Formula; Symmetry; observed; Theory; Result
Ni3GeTe2; P63/mmc; density 7.89 g/cm³ (hexagonal, X-ray density); PBEsol; "theoretical density 7.88 g cm⁻³; E_hull (compound itself excluded from the hull) 14 meV per atom; electronic density of states at the Fermi level N(EF) 0.64 per eV per atom"
tetragonal Hf₂NiRuSb₂; I4̄2d; -; r2SCAN; computed VBM–CBM gap 0.6 eV
cubic LiMnIrSb; F4̄3m; -; r2SCAN; formation energy per atom -0.5 eV per atom
monoclinic Na₂Zr₇N₁₀; C2/m; -; r2SCAN; "theoretical density 5.35 g cm⁻³; E_hull (compound itself excluded from the hull) 75 meV per atom; E_coh 6.33 eV per atom"